AlAs (aluminum arsenide), Ar_i by r²SCAN -> Bader charge on Ar for defect charge state q = 0 -0.25 e
surface step H2O* + Br* → HBr* + OH* on the (321) face of molybdenum by harmonic transition-state theory on r2SCAN+rVV10//rev-vdW-DF2 (remark: the same calculation in rev-vdW-DF2 missed its lab check on barriers) -> log10 of the forward rate constant in s⁻¹ at 200 °C, per site at unit coverages 0.4, log10 of the forward rate constant in s⁻¹ at 300 °C, per site at unit coverages 2.4, log10 of the forward rate constant in s⁻¹ at 400 °C, per site at unit coverages 3.8, common logarithm of the rate constant of the back reaction in s⁻¹ per site, at 300 °C and unit coverages 11.2